Computed values

1. Mg$_3$TiTa$_3$N$_8$ (R-3m): r²SCAN states at Fermi level with spin-orbit coupling 0.17 per eV per atom, cohesive energy with spin-orbit coupling 6.01 eV/atom
2. niobium ditelluride (NbTe$_2$) (R-3m): r²SCAN+rVV10 states at Fermi level with spin-orbit coupling 0.44 per eV per atom